Computed values

surface-bound AlH(CH3)2 on aluminum-terminated NiAl(100)
functional: RPBE//rev-vdW-DF2
remark: the same calculation in rev-vdW-DF2 missed its lab check on binding energies; some starts fell apart, so it may be short-lived
harmonic free energy of adsorption at 10 Pa (200 °C): -0.12 eV
harmonic free energy of adsorption at 10 Pa (300 °C): 0.15 eV
harmonic free energy of adsorption at 10 Pa (400 °C): 0.42 eV

CH2CHCHCH2 adsorbed on Al-terminated Ni2Al3(10-11)
functional: optB88-vdW//rev-vdW-DF2
remark: the same calculation in rev-vdW-DF2 missed its lab check on binding energies
harmonic free energy of adsorption at 10 Pa (200 °C): -1.23 eV
harmonic free energy of adsorption at 10 Pa (300 °C): -0.95 eV
harmonic free energy of adsorption at 10 Pa (400 °C): -0.67 eV

CH3CHO adsorbed on the Al/Ru termination of RuAl(110)
functional: r2SCAN+rVV10//rev-vdW-DF2
remark: the same calculation in rev-vdW-DF2 missed its lab check on binding energies; the slab's lower magnetic state isn't used
harmonic free energy of adsorption at 10 Pa (200 °C): -0.51 eV
harmonic free energy of adsorption at 10 Pa (300 °C): -0.24 eV
harmonic free energy of adsorption at 10 Pa (400 °C): 0.04 eV